DFT (r2SCAN) run on alpha-GeTe (space group R3m) finished: unit-cell edge length a = 4.187 Å, length of lattice vector c = 11.04 Å, mass per unit volume = 5.954 g/cm3, mean NN distance = 2.815 Å, shortest Te nearest-neighbour distance = 2.815 Å, distance from tellurium to the furthest atom in its first coordination sphere = 3.294 Å; vs observed: a = 4.156, c = 10.663 Å (rhombohedral, hexagonal axes), density 6.14 g/cm³
DFT (LDA) run on AlB₂P₂As (space group I4̄m2) finished: hole effective mass (harmonic mean over directions) = 0.282 m₀, GH = 94.62 GPa, aggregate Young's modulus Y (VRH) = 227.1 GPa, single-crystal elastic constant C11 = 264.2 GPa, single-crystal elastic constant C12 = 29.93 GPa
DFT (r2SCAN) run on LaNbS₄ (space group C2/c) finished: formation energy from the elements = -1.62 eV per atom
DFT (LDA) run on boron nitride (space group P6̄m2), relaxed from the WC structure type (remark: doubtful: it includes the strain energy of another functional's geometry) finished: E − EZB = 2540 meV/atom